PET-MAD-S 1.6 (machine-learned potential) predicts that the (1 1 0) facet of NiFr2Cl6 (Fm-3m, no. 225) (7.3 Å thick film) has a surface energy of 0.2 J/m2.
r2SCAN meta-GGA predicts that a neutral missing nickel atom (v_Ni) (site 1 of 2) in SnNi6Pt (P-6m2, no. 187) (24-atom simulation cell) has a mean outward shift of the defect site's first shell of neighbours of -0.019 Å and a largest shift of a host atom of 0.159 Å.
DFT-LDA gives the (10-11) facet of In4Ni2Mg (R-3m, no. 166) (3.7 Å thick film) a work function of 4.3 eV.
r2SCAN meta-GGA predicts that the (10-10) facet of Pd2Ca6Ge (P-62m, no. 189) (13.4 Å thick film) has a surface energy of 0.6 J/m2.
r²SCAN+SOC predicts that a neutral missing iridium atom (v_Ir) in IrTa7 (Pm-3, no. 200) (32-atom simulation cell) has a density of states within about 0.4 eV of the Fermi level of 0.900 states/eV per atom.
r2SCAN meta-GGA gives the (0 0 1) facet of ZnSc3Mg (Cmcm, no. 63) (9.4 Å thick film) a mean distance to the nearest neighbour of 2.889 Å, a distance between the film's outermost nuclei of 8.331 Å and a shortest distance between two atoms of 2.748 Å.
r2SCAN meta-GGA gives Ag2BaO2 (I4_1/amd, no. 141) a volume of 19 Å³/atom.
HSE06 hybrid DFT predicts that a (010) film of IrTiHf2O8 (approximately 10 Å in thickness, {110}-oriented in the parent tetragonal frame, selenium in place of the outermost oxygen) (remark: doubtful) has a density of states within about 0.2 eV of the Fermi level of 0.183 states/eV per atom.
DFT (PBEsol) gives a neutral missing aluminum atom (v_Al) in AlAuSc (P-62c, no. 190) (36-atom simulation cell) a mean outward shift of the defect site's first shell of neighbours of -0.019 Å and a largest shift of a host atom of 0.122 Å.
DFT-LDA predicts that a (11-20) film of SrPtAs (about 11 Å thick (on the ordered crystal's own axes), with Ba for the outermost Sr) has a theoretical band gap of 0.0 eV.
HSE06 hybrid DFT predicts that Cl substituting for O (site 1 of 3) in Ba2CuSi2O7 (P-421m) (1 in 28) has a substitution energy of 4.7 eV.
SG4 predicts that a (110) film of CoIr2Ge4 (thickness ≈ 10 Å, indices referred to the ordered cell, Si substituted for the outermost Ge) has a theoretical band gap of 0.0 eV.
r²SCAN+D3(BJ)-ATM gives a neutral calcium interstitial (Ca_i) in In9Sc2Ca (P4/mmm, no. 123) (24-atom simulation cell) a density of states within about 0.4 eV of the Fermi level of 0.422 states/eV per atom.
rev-vdW-DF2 gives indium replacing zirconium (In_Zr) (site 1 of 2) in ZrHfSe2Te2 (P3m1, no. 156) (1 of 6 replaced) a density of states within about 0.4 eV of the Fermi level of 0.256 states/eV per atom.
r2SCAN meta-GGA predicts that Al5AsSb4 (Imm2, no. 44) has a volume of 28 Å³/atom.
HSE06 hybrid DFT predicts that Fe substituting for Mo in Hf2MoO6 (P-1) (1 in 4) (remark: doubtful: the cell isn't fully relaxed) has a theoretical widest gap near the Fermi level of 1.576 eV, a theoretical gap between filled and empty levels of 1.576 eV, a net spin moment of the cell of 8 μB and a largest spin moment on one atom of 3.550 μB.
HSE06 hybrid DFT predicts that RuZrSb (F-43m, no. 216) has a density of states within about 0.4 eV of the Fermi level of 0.954 states/eV per atom.
MACE-MPA-0 (machine-learned potential) predicts that Ni2PtRu (I-4m2, no. 119) has a shear modulus (Hill average) of 108.8 GPa, a Young's modulus (Hill average) of 285.6 GPa, an elastic constant C11 of 329.0 GPa, an elastic constant C12 of 214.9 GPa, an elastic constant C13 of 201.5 GPa and an elastic constant C33 of 409.0 GPa.
HSE06 hybrid DFT predicts that GaAlZn8 (C2/m, no. 12) (remark: doubtful: it relaxed to a cell whose proportions differ from the given one's by over 8%) has a theoretical band gap of 0.0 eV.
r2SCAN meta-GGA predicts that the (0 1 0) facet of CoPTe (P2_1/c, no. 14) (5.8 Å thick film) has an electron affinity of 4.8 eV.
DFT-LDA predicts that SnSi7Ge8 (Amm2, no. 38) has a theoretical widest gap near the Fermi level of 0.451 eV and a theoretical gap between filled and empty levels of 0.451 eV.
SG4 gives the (1 0 0) facet of RhLaPF (P4/nmm, no. 129) (9.7 Å thick film) a density of states within about 0.2 eV of the Fermi level of 0.305 states/eV per atom.
MACE-MPA-0 (machine-learned potential) gives PdNi4Cu2 (Cm, no. 8) a shear modulus (Hill average) of 68.94 GPa, a Young's modulus (Hill average) of 181.7 GPa, a highest zone-centre vibration of the computed cell of 233.0 cm⁻¹, an energy of mixing from Cu2Pd5 and Cu2Ni5 in the C2/m structure of 17.93 meV/atom, a Poisson's ratio (Hill average) of 0.318 and a longitudinal speed of sound in a polycrystal of 5.265 km/s.
PET-OMat-S (machine-learned potential) predicts that the (001) surface of FePt2Ni6 (C2/m) (14.4 Å film) has a surface energy of 2.5 J/m2.
DFT (PBEsol) predicts that rhenium replacing titanium (Re_Ti) in 1T-TiSe2 (25% Re substitution) has a density of states within about 0.4 eV of the Fermi level of 0.580 states/eV per atom.
r2SCAN meta-GGA predicts that phosphorus replacing oxygen (P_O) in NbHfBa2O6 (I4/mmm, no. 139) (1 of 18 replaced) has a density of states within about 0.4 eV of the Fermi level of 0.209 states/eV per atom.
MACE-MPA-0 (machine-learned potential) predicts that CdNaPS4 (I-4, no. 82) (remark: without LO-TO splitting) has a highest zone-center phonon of 490 cm-1.
DFT (PBEsol) gives HfZrPt2GaBi (I-4) a volume of 21 Å³/atom.
BEEF-vdW predicts that Te substituting for P in Ba5SbP2 (Fmmm) (1 in 8) has a density of states within about 0.4 eV of the Fermi level of 0.634 states/eV per atom.
PET-MAD-S 1.6 (machine-learned potential) gives CuAu3Mg2 (Cmmm, no. 65) a formation energy of -0.4 eV/atom.
MACE-MPA-0 (machine-learned potential) gives SnRu5Hf4 (P4/mmm, no. 123) a shear modulus (Hill average) of 91.18 GPa, a Young's modulus (Hill average) of 236.2 GPa, an elastic constant C11 of 334.6 GPa, an elastic constant C12 of 127.9 GPa, an elastic constant C13 of 116.3 GPa and an elastic constant C33 of 338.3 GPa.
HSE06 hybrid DFT gives boron replacing gallium (B_Ga) in GaInO3 II (1 of 6 replaced) (remark: doubtful) a theoretical widest gap near the Fermi level of 2.681 eV. Measurements on undoped GaInO3 (β-Ga2O3 type, C2/m) find a band gap of 3.3 eV (approximate).